## WRu4Ga3 (No. 229)
HSE06, intrinsic part, bands filled at 300 K results
HSE06 SHC: 97 ħ/e S/cm
HSE06 spin Hall conductivity with spin polarization parallel to the spin current: 0 ħ/e S/cm